According to TM, Cs3ClBr2 in P-3m1 (remark: doubtful) has a hole mass (harmonic mean over directions) of 2.060 m_e.

At the LAK level, Ba3Zr2PbO9 in P-3m1 (remark: doubtful) shows a hole mass (harmonic mean over directions) of 1.287 m_e.

According to DFT-r2SCAN, CaAl2TiO6 in R3 (remark: doubtful) has a hole mass (harmonic mean over directions) of 2.083 m_e.

At the DFT (LDA) level, InAl3P2Sb2 in C2 shows a hole mass (harmonic mean over directions) of 0.236 m_e.

According to DFT-PBEsol, NaLi3TiS4 in P-43m has a hole mass (harmonic mean over directions) of 1.775 m_e, a shear modulus (Hill average) of 8.38 GPa, a Young's modulus (Hill average) of 22.55 GPa, an elastic constant C11 of 48.13 GPa and an elastic constant C12 of 12.61 GPa.

At the r2SCAN+rVV10+SOC level, ZnAsS3 in C2/m shows a hole mass (harmonic mean over directions) of 0.676 m_e.

According to DFT-r2SCAN, NaAu2AlF6 in R-3 (remark: doubtful) has a hole mass (harmonic mean over directions) of 4.851 m_e.

According to AK13, Ba4Tl3InSb4 in Cm has a hole mass (harmonic mean over directions) of 0.667 m_e.

According to r2SCAN+D3(BJ), CaAsS3 in R-3 has a hole mass (harmonic mean over directions) of 1.685 m_e and a highest zone-centre vibration of the computed cell of 423.6 cm⁻¹.

At the r2SCAN+D3(BJ)-ATM level, K3Ta2AsO9 in P-3m1 (remark: doubtful) shows a hole mass (harmonic mean over directions) of 1.382 m_e.

According to r2SCAN+D3(BJ), Rb2CaMgSb2 in P-4m2 (remark: doubtful) has a hole mass (harmonic mean over directions) of 0.881 m_e.

According to DFT-PBEsol, SrGe2S3 in P-3m1 has a hole mass (harmonic mean over directions) of 0.254 m_e, a shear modulus (Hill average) of 41.32 GPa, a Young's modulus (Hill average) of 102.2 GPa, an elastic constant C11 of 113.3 GPa and an elastic constant C12 of 29.31 GPa.

According to DFT-r2SCAN, Be2Zn2Te3S in Pm has a hole mass (harmonic mean over directions) of 0.412 m_e, a highest zone-centre vibration of the computed cell of 523.6 cm⁻¹ and an energy of mixing from BeZnTe2 and BeZnS2 in the Pmn21 structure of 60.46 meV/atom.

At the DFT (LDA) level, KAg2PSe4 in I-42m (remark: doubtful: the gap is so narrow that the bands may be inverted) shows a hole mass (harmonic mean over directions) of 0.521 m_e.

According to WC, Ba3Mg3Sb2AsH3 in R3 has a hole mass (harmonic mean over directions) of 0.422 m_e and an energy of mixing from BaMgAsH and BaMgSbH in the P3m1 structure of 2.292 meV/atom.

According to r2SCAN+D3(BJ)-ATM, Na3VS2Se2 in Cmm2 (remark: doubtful) has a hole mass (harmonic mean over directions) of 4.093 m_e.

According to HLE17, K2ThGeSeS3 in Pm (remark: doubtful) has a hole mass (harmonic mean over directions) of 1.017 m_e.

According to DFT-PBEsol, Ba2Al2O5 in C2/m (remark: doubtful) has a hole mass (harmonic mean over directions) of 2.753 m_e.

According to TASK, TaRuP in F-43m has a hole mass (harmonic mean over directions) of 0.597 m_e.

According to r2SCAN+D3(BJ), K2MgGeO4 in I-4 has a hole mass (harmonic mean over directions) of 3.484 m_e.

At the SG4 level, MgBeSe2 in I-42d shows a hole mass (harmonic mean over directions) of 0.447 m_e, a shear modulus (Hill average) of 25.96 GPa, a Young's modulus (Hill average) of 68.34 GPa, an elastic constant C11 of 94.38 GPa, an elastic constant C12 of 48.99 GPa and an elastic constant C13 of 51.88 GPa.

According to BLYP, NaLu2NbO6 in R3 (remark: doubtful) has a hole mass (harmonic mean over directions) of 3.123 m_e.

At the DFT-PBEsol level, InGaAlP3 in Imm2 shows a hole mass (harmonic mean over directions) of 0.235 m_e, a shear modulus (Hill average) of 41.99 GPa, a Young's modulus (Hill average) of 107.0 GPa, a Poisson's ratio (Hill average) of 0.274 and a Vickers hardness (empirical estimate) of 6.340 GPa.

At the HISS level, CdZn3SeTe3 in R3m shows a hole mass (harmonic mean over directions) of 0.271 m_e.